Compound & Symmetry & Case & Theory & Calculated E$_{g}$ [eV] \\
\hline
orthorhombic Bi$_{2}$Pb$_{2}$RbCs & Imm2, No. 44 & (010)-oriented surface, film thickness 10.5 Å & HSE & 0.80 \\
tetragonal Pd$_{2}$LaSbP & P4/nmm, No. 129 & - & GGA-PBEsol & 0.00 \\